isolated neutral Ga–Re atom pair, lowest-lying state found, central collision (b = 0), energy in the centre-of-mass frame by scalar-relativistic PBE0 (remark: not checked against measurements; lacks spin-orbit coupling, which matters here) → classical turning point at 1 eV 1.915 Å, classical turning point at 3 eV 1.809 Å, classical turning point at 10 eV 1.617 Å, classical turning point at 30 eV 1.393 Å, classical turning point at 100 eV 1.118 Å